DFT results

HSE06 run on PtS4Sn (space group Pma2, No. 28) finished: energy relative to the Imma order = -10.69 meV/atom
LDA run on ordered PbSe0.5Te0.5 (space group R-3m, No. 166) finished: energy relative to the Imma order = -14.13 meV/atom
PBEsol run on ordered CsRbTe0.5Se0.5 (space group C2/c, No. 15), Imm2 configuration (remark: doubtful: it relaxed to a cell whose proportions differ from the given one's by over 8%) finished: energy relative to the Imma order = 0.001 meV/atom
TM run on Zr2SeS (space group Ama2) (remark: doubtful: it includes the strain energy of another functional's geometry) finished: energy relative to the Imma order = -7.045 meV/atom